{"compound": "product complex of the gas-phase abstraction MoH2(EtCp)2 + O → MoH(EtCp)2 + OH", "system": "triplet state", "method": "ωB97X-D3(BJ)", "Mo-H distance (bond that the reaction breaks) [Å]": 2.51, "Mo-H Mayer bond order (bond that the reaction breaks)": 0.05, "O-H distance (bond that the reaction forms) [Å]": 0.96, "O-H Mayer bond order (bond that the reaction forms)": 0.94}
{"compound": "product complex of the gas-phase ligand exchange MoH2Cp2 + SiCl4 → MoHCp2Cl + SiHCl3", "system": "spin singlet", "method": "ωB97X-D3(BJ)", "Mo-H distance (bond that the reaction breaks) [Å]": 3.67, "Mo-H Mayer bond order (bond that the reaction breaks)": 0.00, "Si-Cl distance (bond that the reaction breaks) [Å]": 3.82, "Si-Cl Mayer bond order (bond that the reaction breaks)": 0.00, "Mo-Cl distance (bond that the reaction forms) [Å]": 2.46, "Mo-Cl Mayer bond order (bond that the reaction forms)": 0.80}
{"compound": "gas-phase protolysis MoH2Cp2 + CH3CH2OH → MoH(CH3CH2O)Cp2 + H2", "method": "ωB97X-D3(BJ)", "Mo-H distance (reacting bond in the first reactant) [Å]": 1.67, "Mo-H Mayer bond order (reacting bond in the first reactant)": 0.84, "Hirshfeld charge on the Mo in the first reactant [e]": 0.35, "H-O distance (reacting bond in the second reactant) [Å]": 0.96, "H-O Mayer bond order (reacting bond in the second reactant)": 0.98}
{"compound": "ligand redistribution MoBr4(g) + SiH(CH3)3(g) → MoHBr3(g) + SiBr(CH3)3(g)", "method": "ωB97X-D3(BJ)", "Mo-H distance (new bond in the first product) [Å]": 1.65, "Mo-H Mayer bond order (new bond in the first product)": 0.97, "Hirshfeld charge on the Mo in the first product [e]": 0.47, "Si-Br distance (new bond in the second product) [Å]": 2.24, "Si-Br Mayer bond order (new bond in the second product)": 1.06, "Hirshfeld charge on the Si in the second product [e]": 0.37}